First-principles data

Calculations on triclinic Bi8Ga16SeS31 (space group P1, No. 1) with r2SCANh yield a mean atomic volume of 25.0 Å3/atom.